Within GAM, a substitutional mercury impurity at the aluminum site in Al2CoS4 in I4_1/amd, tetragonal (1 out of 8) (remark: not the ground state; doubtful: the moment doesn't fit the electron count, so bands are partly filled on this k-mesh) is found to have a total spin magnetic moment of the cell of 12.73 μB and a largest single-site spin moment (m_max) of 2.369 μB.
Within SevenNet-0 (machine-learned potential), ordered In0.5GaAl0.5O3 in C2/c, monoclinic is found to have a lowest zone-center optical phonon frequency (negative if imaginary) of 75.04 cm⁻¹.
Within r2SCAN, Cl substituting for Br in Ba3InSe4Br in Fmmm (1 in 4) is found to have a substitutional energy of -0.41 eV.
MgAu4Zn2Al in R-3m was studied in HSE06 (remark: doubtful: it includes the strain energy of another functional's geometry), where its formation energy from the elements equals -0.37 eV/atom.
Within MACE-MPA-0 (machine-learned potential), C4NiSc3 in Immm, orthorhombic is found to have a formation energy from the elements of -0.50 eV/atom.
Within HSE06, Cu2LaP2(101) surface in I4/mmm, tetragonal (11.0 Å thick) is found to have a calculated band gap of 0.00 eV.
Within HISS, HgInPSe(11-20) surface in R3m, rhombohedral (8.4 Å thick) is found to have a calculated band gap of 2.00 eV.
Within MACE-MPA-0 (machine-learned potential), VHfNbC3 in P3m1 is found to have a lowest zone-center optical phonon frequency (negative if imaginary) of 123.0 cm⁻¹.
A substitutional scandium impurity at the tantalum site (site 1 of 2) in ordered Ta0.75Nb0.25W in Pmmm, orthorhombic (Sc doping level: 16.7%) was studied in rev-vdW-DF2, where its density of electronic states g(E) within roughly 0.4 eV on either side of the Fermi level equals 0.885 states/eV per atom.
Cr substituting for V in VNi7 in Fm-3m (1 in 4) was studied in r2SCAN (remark: doubtful), where its density of electronic states g(E) within roughly 0.4 eV on either side of the Fermi level equals 1.131 states/eV per atom, its electron spin polarization in an energy window around E_F equals -45.04 %, its total spin magnetic moment of the cell equals 14.82 μB and its largest single-site spin moment (m_max) equals 2.989 μB.
Within MACE-MPA-0 (machine-learned potential), In3PAs2 in P-3m1 is found to have an atomic volume of 22.6 Å3/atom.
A thin (010)-oriented layer of FN5Y6 (parent-cubic {110} orientation, thickness of about 10 Å, with replacement of the outermost yttrium by indium) was studied in LDA, where its E_vac − E_F equals 4.66 eV.
Within r2SCAN+D3(BJ), a neutral selenium monovacancy (site 1 of 3) in ordered InSe0.5S0.5 in P3m1, trigonal (36 atoms per supercell) is found to have a mean radial shift ⟨Δr⟩ of the defect's first neighbours (negative if inward) of -0.374 Å and a maximum host-atom displacement Δr_max of 0.377 Å.
Cu3InO2(010) surface in Cmce, orthorhombic (11.0 Å thick) was studied in HISS, where its ionization potential equals 5.41 eV.
Within r2SCAN, L21 Pd2SnTm is found to have a density of electronic states g(E) within roughly 0.4 eV on either side of the Fermi level of 1.464 states/eV per atom, an electron spin polarization in an energy window around E_F of -70.52 % and a largest single-site spin moment (m_max) of 1.642 μB.
Within r2SCAN, AsCaPt(11-20) surface in P-6m2, hexagonal (6.3 Å thick) is found to have a density of electronic states g(E) within roughly 0.2 eV on either side of the Fermi level of 0.327 states/eV per atom.
Within PBEsol+DMFT, a substitutional zinc impurity at the aluminum site (11-fold site) in epsilon-Al8Fe5 (1 out of 16) is found to have a largest screened d-shell local moment in the paramagnetic phase of 1.455 μB and a max. d-shell μ_inst of 2.122 μB.
The (101) surface of W3MoCr2 in P4/mmm (11.6 Å film) was studied in r2SCAN+rVV10, where its E_vac − E_F equals 4.28 eV.
Within BEEF-vdW, a neutral molybdenum monovacancy in CrMoSc2 in P4mm, tetragonal (vs. pure elements, 32 atoms/cell) (remark: doubtful: it includes the strain energy of another functional's geometry) is found to have a formation energy of 2.68 eV.
PtS4Se2Sn2 in Cm, monoclinic was studied in rev-vdW-DF2 (remark: doubtful), where its directionally averaged hole effective mass (harmonic mean) equals 0.584 m_0.
A substitutional platinum impurity at the palladium site in CuPdZn2 in P4/mmm, tetragonal (1 out of 8) was studied in BEEF-vdW, where its substitutional energy equals -0.11 eV.
Within PET-MAD-S 1.6 (machine-learned potential), the (010) surface of Cd4HgS3Se2 in R3m (6.3 Å film) is found to have a surface energy γ of 0.41 J m-2.
Pb substituting for Ga in Nb2GaC in R-3m (1 in 7) was studied in HSE06, where its density of electronic states g(E) within roughly 0.4 eV on either side of the Fermi level equals 0.392 states/eV per atom.
Ag7HgSc2Y2 in P1, triclinic was studied in PBEsol (remark: doubtful: the cell and its end members may not have kept one structure), where its alloy formation enthalpy from the C2/m parent compounds YScAg4 and YScHg4 equals -15.00 meV/atom.
Within r2SCAN+rVV10, a 2D sheet of S3SeSnZr in Cm, monoclinic (2 layers thick) (remark: doubtful: the smearing may have much effect on the result) is found to have a conduction band minimum below the vacuum level of 6.17 eV.
Hf4Sc3Zr4 in P-1, triclinic was studied in PBEsol, where its density of electronic states g(E) within roughly 0.4 eV on either side of the Fermi level equals 1.372 states/eV per atom.
Within PBEsol+DMFT, infinite-layer CuO2Sr in P4/mmm, tetragonal is found to have a largest screened d-shell local moment in the paramagnetic phase of 0.163 μB and a max. d-shell μ_inst of 0.749 μB.
Within N12-SX, CdPbSe4Sn2 in Pmmm, orthorhombic is found to have an atomic volume of 26.6 Å3/atom.
A thin (100)-oriented layer of BiCa2Pd2 (~8 Å thick, indexed on the ordered crystal's axes, outermost Ca replaced by Sr) was studied in rev-vdW-DF2, where its E_vac − E_F equals 2.60 eV.
A substitutional zirconium impurity at the hafnium site in Hf2InN in P6_3/mmc, hexagonal (1 out of 16) was studied in r2SCAN, where its substitutional energy equals -0.20 eV.
Within HSE06, the (11-20) surface of Nb3VN4 in P3m1 (7.8 Å film) is found to have a calculated band gap of 0.00 eV.
A neutral gallium monovacancy (site 2 of 2) in AlGa2N3 in P31m, trigonal (vs. pure elements, 36 atoms/cell) was studied in PBEsol, where its formation energy equals 7.64 eV.